Within r2SCAN, AgCo₂Zr₃ (P4/mmm) (remark: doubtful) is found to have a lattice constant c of 10.41 Å.
The S_C defect (site 1 of 2) in C (R3̄m) (6.25% S substitution) was studied in r2SCAN+rVV10 (remark: doubtful), where its lattice constant c equals 21.82 Å.
Sb substituting for Ni in O1-NiO2 (P-3m1) (1 in 9) was studied in r2SCAN+D3(BJ) (remark: doubtful), where its lattice constant c equals 4.388 Å.
F₆GaNb (P1̄) was studied in PBEsol (remark: doubtful), where its lattice constant c equals 6.322 Å.
AgCsNa₂O₂ (Fmmm) was studied in HSE06 (remark: doubtful: two programs disagree under PBEsol), where its lattice constant c equals 10.23 Å.
Within r2SCAN, the Al_Fe defect in Fe₂NiW (P4/mmm) (on 1 of 16 sublattice sites) is found to have a lattice constant c of 3.687 Å, a mean distance from the doped site to its 12 nearest neighbours of 2.605 Å and a change in volume per atom of 1.072 %.
Within r2SCAN, Ga₃Mg₃NiPd₂ (P6̄2m) (remark: doubtful) is found to have a lattice constant c of 3.175 Å.
The P_O defect (site 2 of 2) in O₄Pb₃ (P4₂/mbc) (on 1 of 16 sublattice sites) was studied in r2SCAN, where its lattice constant c equals 6.730 Å, its mean distance from the doped site to its 3 nearest neighbours equals 2.660 Å and its change in volume per atom equals 2.003 %.
Within r2SCAN+D3(BJ), Pt₅Se₈Te₂ (P3̄m1) (remark: doubtful) is found to have a lattice constant c of 25.82 Å.
The P_O defect in zircon-type LuO₄V (I4₁/amd) (12.5% P substitution) was studied in HSE06, where its lattice constant c equals 6.301 Å, its mean distance from the doped site to its nearest neighbour equals 2.184 Å and its change in volume per atom equals 14.49 %.
The Pb_Ag defect in Ag₃KNa₂P₂ (R3̄m) (on 1 of 12 sublattice sites) was studied in r2SCAN, where its lattice constant c equals 19.79 Å, its mean distance from the doped site to its 2 nearest neighbours equals 2.792 Å and its change in volume per atom equals 2.830 %.
Within r2SCAN+D3(BJ), the Sn_Ga defect in GaIn₃Se₃Te (R3m) (on 1 of 4 sublattice sites) (remark: doubtful) is found to have a lattice constant c of 50.58 Å.
The As_O defect in LiNbO3-type O₃TiZn (R3c) (on 1 of 24 sublattice sites) was studied in HSE06, where its lattice constant c equals 14.01 Å, its mean distance from the doped site to its 4 nearest neighbours equals 2.417 Å and its change in volume per atom equals 5.726 %.
Within r2SCAN+rVV10, PtSe₆Sn₂ (R3̄) (remark: doubtful: two programs disagree under rev-vdW-DF2) is found to have a lattice constant c of 18.08 Å and a mean spacing of the layers of 6.025 Å.
The P_O defect (4-fold site) in O₅Sc₂Sr₃Te (P4/mmm) (10% P substitution) was studied in r2SCAN, where its lattice constant c equals 11.59 Å, its mean distance from the doped site to its 2 nearest neighbours equals 2.465 Å and its change in volume per atom equals 7.310 %.
GaN (P6̄m2) was studied in r2SCAN+rVV10 (remark: doubtful: two programs disagree under rev-vdW-DF2), where its lattice constant c equals 5.909 Å.